Computed values

Within rev-vdW-DF2, the band of the O-H stretch of weakly hydrogen-bonded OH bonded to Ga and In (one mode per cell) at the reacting site after the step O-H* + SiH3(NiPr2) → O-SiH3* + HNiPr2 on amorphous InGaZnO4 with 6.9 OH per nm² (1.2 nm² cell) (remark: such values missed their lab check in r2SCAN+rVV10; one small patch, and a learned potential made the glass; the product may have lower forms) is found to have a harmonic wavenumber of 3545 cm-1.

Within r2SCAN+rVV10, the band of the torsion of OH bonded to Hf (the higher in wavenumber of 2 such; one mode per cell) at the reacting site after the step O-Hf(C5H5)(NMe2)(OH)* + H2O → O-Hf(C5H5)(OH)2* + HNMe2 (earlier: HfCp(NMe2)3 binds at O-H and loses NMe2 as HNMe2, then H2O replaces the grafted group's NMe2 with OH, releasing HNMe2) on α-cristobalite SiO2(101) with a single-silanol density of 4.9 nm⁻² (1.6 nm² cell) (remark: such values missed their lab check in r2SCAN+rVV10; the product may have lower forms; less sure, as it couples to atoms that were held) is found to have a harmonic wavenumber of 534 cm-1 and a harmonic wavenumber with D in place of H of 397 cm-1.

Within r2SCAN+rVV10, the band of the antisymmetric deformation of GeH3 bonded to Ge (2 modes per cell) at the reacting site after the step Ge2H6(g) → Ge2H5* + H* (at the two atoms of one dimer (bare Si and bare Ge)) on (2×1) Si(001) with H termination everywhere else (2.4 nm² cell) (remark: the product may have lower forms) is found to have a harmonic wavenumber (intensity-weighted mean) of 879 cm-1 and a harmonic wavenumber with D in place of H of 624 cm-1.

Within rev-vdW-DF2, the band of the skeletal bend at CH bonded to two C and Ru (mixed with the bend of CH bonded to two C and Ru; skeletal bend at Ru bonded to two C and 9 Ru; the higher in wavenumber of 2 such; one mode per cell) at the reacting site before the step C5H5* + H* → CpH (earlier: CpH dissociates at a bond to H) on clean (0001) surface of ruthenium (1.0 nm² cell) (remark: such values missed their lab check in r2SCAN+rVV10) is found to have a harmonic wavenumber of 754 cm-1.